First-principles data

Q: What does PBEsol give for the (101) face of Zr2Ir [#140] (10.6 Å film)?
A: The surface energy σ is 1.99 J m⁻².

Task: estimate the RPBE result for the (11-20) face of CdHgS2 [#156] (6.3 Å film) (remark: doubtful: it includes the strain energy of another functional's geometry).
Answer: surface energy σ 0.15 J m⁻²

Q: What does LDA+U give for the (11-20) face of geikielite (magnesium metatitanate) (10.1 Å film) (remark: doubtful: it includes the strain energy of another functional's geometry)?
A: The surface energy σ is 1.83 J m⁻².

Q: What does PET-OMAD-S (machine-learned potential) give for the (001) face of BaAgO2 [#63] (8.7 Å film)?
A: The surface energy σ is 0.55 J m⁻².

Task: estimate the PBE result for the (001) surface of W3Mo4 [C2/m] (10.5 Å film).
Answer: surface energy σ 3.17 J m⁻²

Task: estimate the MACE-MPA-0 (machine-learned potential) result for the (11-20) face of TiCrC2 [#166] (8.8 Å film).
Answer: surface energy σ 2.72 J m⁻²

Task: estimate the PBE result for the (10-10) face of NiAs-type SnCu (3.5 Å film) (remark: doubtful: it includes the strain energy of another functional's geometry).
Answer: surface energy σ 0.83 J m⁻²

Q: What does PBE give for the (11-20) face of CdZnTe2 [#156] (9.0 Å film)?
A: The surface energy σ is 0.16 J m⁻².

Q: What does MACE-MPA-0+D3(BJ) (machine-learned potential) give for the (11-20) surface of BeSnAs2 [R3m] (8.0 Å film)?
A: The surface energy σ is 0.80 J m⁻².

Q: What does LDA give for the (0001) surface of AlGaO3 [R-3] (17.7 Å film) (remark: doubtful: it includes the strain energy of another functional's geometry)?
A: The surface energy σ is 1.31 J m⁻².

Task: estimate the r2SCAN result for the (11-20) surface of MgCdS2 [P3m1] (6.1 Å film).
Answer: surface energy σ 0.56 J m⁻²

Task: estimate the PBE result for the (101) face of Mg4SiGe [#123] (3.6 Å film).
Answer: surface energy σ 0.63 J m⁻²

Task: estimate the MACE-MPA-0 (machine-learned potential) result for the (010) surface of Ga3AlSb4 [Cm] (10.8 Å film).
Answer: surface energy σ 0.47 J m⁻²

Q: What does LDA give for the (100) face of BaMnGe [#129] (5.9 Å film) (remark: doubtful: this method may have relaxed the cell to another structure than the given one)?
A: The surface energy σ is 0.84 J m⁻².

Task: estimate the LDA result for the (001) face of MnP-type nickel monosilicide [#62] (8.4 Å film).
Answer: surface energy σ 2.37 J m⁻²

Q: What does PBE give for the (100) face of ruthenium diselenide [#58] (7.4 Å film)?
A: The surface energy σ is 1.48 J m⁻².